Simulation summary

rhombohedral germanium(II) telluride, (101̄0) biaxial strain, ε = -2.4% by r²SCAN0 => calculated energy band gap 1.27 eV; vs experiment: unstrained GeTe (R3m): optical gap 0.5 eV
RhSn2 (I4/mcm), +1% biaxial strain in the (001) plane by HSE06 => lowest ω_opt(Γ) (< 0 if imaginary) 86.62 cm⁻¹
BeCdO₂ (No. 122), at a pressure of 3 GPa by N12-SX => calculated energy band gap 3.04 eV
Si₂C₃ (No. 119), at a pressure of 5 GPa by r2SCAN => calculated lowest direct band-gap energy E_dir 1.916 eV
ZnBi₂SnO₆ (No. 146) by r²SCAN+D3(BJ)-ATM => lowest ω_opt(Γ) (< 0 if imaginary) 81.11 cm⁻¹, mean high-frequency relative permittivity 5.412, zero-frequency electronic refractive index (directional average) 2.326, birefringence n_∥ − n_⊥ relative to the optic axis -0.075
titanium(IV) oxide(B) (No. 12), applied [001]–[010] shear of +0.75% by LDA => calculated lowest direct band-gap energy E_dir 2.959 eV; vs experiment: unstrained TiO2 (anatase, I41/amd): smallest direct gap 3.5 eV
In₃NAsSb (No. 156), uniaxial [11̄00] strain of +0.5% by PBEsol => atomic volume 25.4 Å³ per atom
ZnRhF₆ (No. 148), (0001) biaxial strain, ε = +1.6% by SevenNet-0 (machine-learned potential) (remark: without LO-TO splitting) => highest Γ-point phonon frequency 586 cm⁻¹
K₂GeMoN₄ (No. 82) by PBEsol => lowest ω_opt(Γ) (< 0 if imaginary) 78.51 cm⁻¹, mean high-frequency relative permittivity 5.378, zero-frequency electronic refractive index (directional average) 2.319, birefringence n_∥ − n_⊥ relative to the optic axis -0.056
HfMoB₄ (No. 191) by PET-OMAD-S (machine-learned potential) => bulk elastic modulus 258 GPa
TaNi₂ (No. 65), at the lattice parameters of TaRh₂ by r2SCAN => lowest ω_opt(Γ) (< 0 if imaginary) -57.78 cm⁻¹
MgSiO3 (C2/m), +2.4% biaxial strain in the (001) plane by r2SCAN => longest O–neighbour distance in the first coordination sphere 1.715 Å, lattice strain Δd/d_0 of the (001) planes -0.781 %
MgInAlSe₄ (No. 82) by AM05 => calculated energy band gap 1.82 eV
GaSbO₃ (No. 160), at a pressure of 1.5 GPa by r2SCAN => a 5.546 Å, lattice parameter c 7.009 Å, density ρ 6.390 g/cm³, average nearest-neighbor distance ⟨d_NN⟩ 1.919 Å, average nearest-neighbor distance at the 6-coordinate Ga site 2.014 Å
Ti₃RuAg₄ (No. 123) by AM05 => magnetic moment per atom 0.08 μB/atom
Au₂ZnGeSe₄ (No. 121) by LDA => calculated energy band gap 0.00 eV
chalcopyrite-type CuPN₂, (110) biaxial strain, ε = -0.8% by r2SCAN => lowest ω_opt(Γ) (< 0 if imaginary) 115.9 cm⁻¹, mean high-frequency relative permittivity 6.060, zero-frequency electronic refractive index (directional average) 2.462
MnIrRhSn (No. 47), at the lattice parameters of MnCoIrSn by PBEsol (remark: without LO-TO splitting) => highest Γ-point phonon frequency 264 cm⁻¹
CuAu₃I₄ (No. 215) by PBEsol => v_t (polycrystal) 1.031 km/s, θ_D^el 111.2 K
Hg₃Zn₄Te₇ (No. 119) by Stillinger-Weber (force field) => atomic volume 30.6 Å³ per atom
TiCo₄Au (No. 216) by r²SCAN+rVV10 (remark: doubtful) => atomic volume 12.6 Å³ per atom
antiperovskite La₃InO (No. 221) by sX-LDA => calculated energy band gap 0.00 eV; vs experiment: band gap 0 eV (perovskite, a metal, no gap)
Cd₂Mg₃ZnSe₆ (No. 1) by PBEsol => v_t (polycrystal) 1.934 km/s, θ_D^el 218.3 K
K₆S₂Se (No. 139) by r2SCAN => m_e* 0.36 m_e
KAgF₆ (No. 166), at a pressure of 4.5 GPa by r2SCAN => a 7.261 Å, lattice parameter c 6.864 Å, density ρ 4.148 g/cm³, average nearest-neighbor distance ⟨d_NN⟩ 1.983 Å, shortest Ag nearest-neighbour distance 1.882 Å, longest Ag–neighbour distance in the first coordination sphere 1.882 Å
In2Al2NSb3 (Amm2) by HSE06 => calculated lowest direct band-gap energy E_dir 0.774 eV
Pt₃SiGe (No. 63) by PET-OMat-S (machine-learned potential) => v_t (polycrystal) 1.934 km/s, θ_D^el 257.7 K
TiPdCuAu (No. 119) by SevenNet-0 (machine-learned potential) (remark: without LO-TO splitting) => highest Γ-point phonon frequency 180 cm⁻¹
BaAg₃Pb (No. 107) by LDA => atomic volume 25.0 Å³ per atom
Rb₂K₂CdBi₂ (No. 166) by PET-OMat-S (machine-learned potential) => lowest ω_opt(Γ) (< 0 if imaginary) 21.31 cm⁻¹
Sr2FeNbO6 (Fm-3m) by HSE06 (remark: not the ground state; doubtful: two programs disagree under PBEsol) => a 7.935 Å, average nearest-neighbor distance ⟨d_NN⟩ 2.138 Å, average distance between Sr and its 12 nearest neighbours 2.806 Å
Pb2CdSn2S5 (R-3m) by WC => calculated lowest direct band-gap energy E_dir 0.208 eV